With GGA-PBEsol, we obtain for CdSn₂Pb₂Te₅ (No. 156) (remark: doubtful) an average high-frequency dielectric constant of 24.72 and a mean long-wavelength refractive index of 4.972.

With HSE, we obtain for MgPb₃Se₄ (No. 123) (remark: without LO-TO splitting) an ω_max(Γ) of 224 cm-1.